InGaZnO4 in a low-density amorphous state at 4.75 g/cm³, In atom (bonded to 5 O; to 6 O without the defect; 2.65 Å from the defect) at an O vacancy holding one H (charge -1; as H on metal; the missing O was bonded to 2 In and 1 Ga; nearest metals Ga at 1.7 Å, In at 2.6 Å, Ga at 3.2 Å, Zn at 3.3 Å and In at 3.5 Å)
functional: LAK on r²SCAN geometries
remark: such values missed their lab check, which had only other elements; a learned potential made the glass; it may ionize in a larger cell; metals trap two of the electrons, and in HSE06 such forms are almost never as stable as charge +1
¹¹⁵In nuclear quadrupole coupling constant (C_Q): 339 MHz